gas-phase dissociative ionization e⁻ + SnMe3(NCO) → SnMe2(NCO) + CH3⁺ + 2 e⁻
functional: B2GP-PLYP-D3(BJ)//ωB97X-D3(BJ)
remark: not checked against measurements
thermodynamic threshold (T = 0 K): 12.67 eV

the gas-phase dissociative ionization e⁻ + SiClI → SiCl + I⁺ + 2 e⁻
functional: B2GP-PLYP-D3(BJ)//ωB97X-D3(BJ)
remark: not checked against measurements
thermodynamic threshold (T = 0 K): 13.19 eV